First-principles data

- Rh2Zn6Ga [C2/m]: r2SCAN worst-axis ρ0λ 15.6 ×10⁻¹⁶ Ω m²
- hexagonal C1 Sb1 Zr2 [P63/mmc]: r2SCAN worst-axis ρ0λ 18.2 ×10⁻¹⁶ Ω m²
- orthorhombic Ta-Ru-Rh-Pd compound TaRuRhPd [Pmmm]: r2SCAN worst-axis ρ0λ 12.0 ×10⁻¹⁶ Ω m²
- CaMn3N3 [P21/m]: r2SCAN worst-axis ρ0λ 217 ×10⁻¹⁶ Ω m²
- K6TcP4 [P63mc]: r²SCAN+rVV10 worst-axis ρ0λ 202 ×10⁻¹⁶ Ω m², spin polarisation of the current 100 %
- tetragonal Mg-Pd-Ag compound Mg5PdAg4 [P4/mmm]: r2SCAN worst-axis ρ0λ 11.0 ×10⁻¹⁶ Ω m²
- orthorhombic Y-Mg-Ni compound Y3Mg4Ni4 [Immm]: r2SCAN worst-axis ρ0λ 26.0 ×10⁻¹⁶ Ω m²
- rhombohedral yttrium manganese sulfide Y3Mn3S8 [R-3m]: r2SCAN worst-axis ρ0λ 153 ×10⁻¹⁶ Ω m², spin polarisation of the current 100 %
- tetragonal Ta-Pd compound Ta5Pd2 [I4/mmm]: r2SCAN worst-axis ρ0λ 27.8 ×10⁻¹⁶ Ω m²
- hexagonal Mg-Ga-Al compound Mg5Ga2Al [P63/mmc]: r2SCAN worst-axis ρ0λ 28.1 ×10⁻¹⁶ Ω m²
- trigonal Sc-Ni-Pd compound Sc3NiPd2 [P-3m1]: r2SCAN worst-axis ρ0λ 8.64 ×10⁻¹⁶ Ω m²
- tetragonal Ni-Rh-Ga compound Ni4Rh4Ga [I4/mmm]: r2SCAN worst-axis ρ0λ 9.06 ×10⁻¹⁶ Ω m², spin polarisation of the current 41 %